First-principles data

formula; symmetry; system; functional; remark; result; experiment
MnPt2Se6; C2/m; -; r2SCAN; -; mean atomic volume 23.6 Å³ per atom; -
Ge2SeS; Pmc2_1; -; r2SCAN+D4; -; maximum over directions of the lattice thermal conductivity (LTC) at room temperature using r²SCAN with a dispersion correction 9.7 W m⁻¹ K⁻¹; -
SrCuF4; I4/mcm; -; r2SCAN; -; formation energy per atom -3.06 eV per atom; -
antifluorite magnesium silicide; -; -; AMSET without the carriers' screening of phonons (r2SCAN's bands fitted to HSE06's, with spin-orbit coupling); -; "μp at 900 K from AMSET 35 cm²/(V s); maximum p-type power factor at 900 K from AMSET 72.9 μW/(cm K²); S (AMSET, p = 10¹⁹ cm⁻³, T = 900 K) 317 uV/K; peak p-type ZT at 900 K with an assumed lattice thermal conductivity 2.15; hole mobility μh at 900 K along the second-highest-mobility axis (AMSET) 35 cm²/(V s); polar optical phonon scattering rate of holes in the pure crystal at 900 K 104.3 per ps"; -
chalcopyrite MgSiAs2; I-42d; -; derived from AMSET without the carriers' screening of phonons (r2SCAN's bands fitted to HSE06's, with spin-orbit coupling), and from the phonons' Boltzmann equation (r2SCAN+rVV10); -; ZT_max (n-type, T = 600 K, κph scaled from 300 K) 0.073; -
Li2AuIn; F-43m; -; r2SCAN; -; "density 7.96 g/cm^3; ΔE vs. competing phases -36 meV/atom; E_coh per atom 2.76 eV per atom; DOS(EF) 0.29 per eV per atom"; -
CsMoO2F3; Imma; -; HSE06; -; "calculated minimum vertical gap between the valence and conduction bands 5.30 eV; calculated band gap in the presence of spin-orbit coupling 5.27 eV; density 3.93 g/cm^3; ΔE vs. competing phases -51 meV/atom"; CsMoO2F3 (phase not stated): density 4.19 g/cm³ (powder, direct density measurement)
Ba2Cu3O5; Cmmm; -; r2SCAN+U; -; "G-modulus 50 GPa; Young's modulus 129 GPa"; -
Zr3S; Cmcm; wavelength: 633, thickness: 10; PBEsol; -; "CIE 1976 colour parameter b* 3; C*ab 3; solar absorption efficiency of a flat surface 40 %; light transmittance τv of a layer of thickness 10 nm under daylight illumination 20 %; spectral bandwidth of optical hyperbolicity 0.00 eV; difference in reflectivity between polarization directions at a wavelength of 633 nm 12 points"; -
La2SnO; P4/nmm; -; r2SCAN; -; mean atomic volume 26.7 Å³ per atom; -
HfCu4Be; R3m; -; r2SCAN; -; formation energy per atom -0.18 eV per atom; -
Hf2Sb3Te; Cm; (10-1) surface; r2SCAN+rVV10; -; E_surf 0.93 J/m^2; -
SmTiGe; I4/mmm; -; r2SCAN; 4f moments left out; magnetization M 0.65 μB/atom; -
CaMg4Ir; Pmma; wavelength: 633, thickness: 10; PBEsol, for the best-conducting or the mean polarisation; -; Epl of the lowest plasmon mode (best-conducting or average polarization) 9.83 eV; -
MnP-type zirconium monotelluride; -; (111) surface; r2SCAN; -; WF 3.07 eV; -
Ti3Ge7O20; Cmmm; -; HSE06; -; "calculated minimum vertical gap between the valence and conduction bands 3.42 eV; calculated band gap in the presence of spin-orbit coupling 3.42 eV"; -
Ta3Se2; I4/mmm; -; vdW-DF-cx; -; magnetization M 0.00 μB/atom; -
Nb2AsS10; P2_12_12; -; DD-r2SCANH with spin-orbit coupling; -; energy by which the lowest direct gap exceeds the band gap with the DD-r2SCANH functional 0.07 eV; -
Nb2Ge; I4/mcm; -; r2SCAN; -; bulk modulus 189 GPa; -
La2NiN; Cmcm; (101) surface, no spin; r2SCAN; -; E_surf 0.75 J/m^2; -
Fe3Ge; Pm-3m; (110) surface; r2SCAN; -; E_surf 2.06 J/m^2; -
LiMgPdSn-type TiFeCoAl; -; temperature: 300; HSE06; -; "maximum directional lattice thermal conductivity κ_lat at room temperature (BTE with HSE06 force constants) 91.26 W m⁻¹ K⁻¹; mean phonon thermal conductivity κph at room temperature for isotopically pure material (Boltzmann transport, HSE06) 109.16 W m⁻¹ K⁻¹; τ_4ph⁻¹/τ_tot⁻¹ for heat-carrying phonons at room temperature (HSE06, Boltzmann equation) 7.0 %; Λ50 at room temperature (phonon BTE, HSE06) 77.9 nm; HSE06 lattice thermal conductivity in the a direction at room temperature from the phonon BTE 91.26 W m⁻¹ K⁻¹; κph,b (300 K, HSE06 BTE) 91.26 W m⁻¹ K⁻¹"; -
MgZnSi2As4; I-4; -; derived from AMSET without the carriers' screening of phonons (r2SCAN's bands fitted to HSE06's, with spin-orbit coupling), and from the phonons' Boltzmann equation (r2SCAN); -; peak p-type ZT at 600 K with the lattice thermal conductivity scaled from 300 K 0.172; -
Hg2ZnTe3; Cc; -; r2SCAN+rVV10; -; "density 7.28 g/cm^3; ΔE vs. competing phases 5 meV/atom; E_coh per atom 2.06 eV per atom"; -